amorphous Sb21As13Ge5Te61 by r²SCAN with HSE06's shift (remark: a learned potential made the glass) -> refractive index at 1550 nm 4.915